Computed values

reaction Ru(PhEt)* + O* → Ru* + cyclo[C(CH2CH3)CH(O)CHCHCHCH]* on Ru(10-15), PhEt: ethylbenzene
functional: rev-vdW-DF2
remark: this method missed its lab check; the barrier may be too low, as DFT didn't follow the whole path; a much lower path may exist; only an estimate, as no saddle converged
ΔE‡ from the separately adsorbed reactants: 3.13 eV

the reaction cyclo[CH(O)CHCHCHCHCH]* + O* → cyclo[CCHCH(O)CHCHCH]* + OH* on Mo(321)
functional: r²SCAN+rVV10//rev-vdW-DF2
remark: the same calculation in rev-vdW-DF2 missed its lab check
ΔE‡ from the separately adsorbed reactants: 1.62 eV